## tetragonal Co2 Fe1 Ga1 (space group P4/mmm), on the lattice of Co2FeAl
PBEsol+DMFT results
largest lasting moment of a d shell in the paramagnet: 2.489 μB
largest instantaneous moment of a d shell: 2.714 μB